Calculated properties

Crystal & System & Theory & Remark & Initial-state O 1s binding-energy shift (relative to its element's mean in the defect-free film) [eV] & Initial-state O 1s binding-energy shift (relative to the same atom without the defect) [eV] \\
\hline
a-InGaZnO4 obtained at a quenching rate of 270 K ps⁻¹ & O atom (bonded to 2 In, 1 Ga and 1 Zn; 2.61 Å from the defect) at an O vacancy holding two H (charge 0; as two H on metals; the missing O was bonded to 2 Ga and 1 Zn; nearest metals Zn at 1.8 Å, Ga at 2.0 Å, Ga at 2.2 Å, In at 3.6 Å and Zn at 3.7 Å) & r²SCAN & not checked against measurements; a learned potential made the glass; includes a lasting rearrangement of the glass; with the core hole its sign may differ & 0.73 & 0.50 \\